Crystal, Space group, Method, Cohesive energy per atom [eV atom⁻¹]
KBaB5O9, P21/c, r2SCAN meta-GGA, 6.45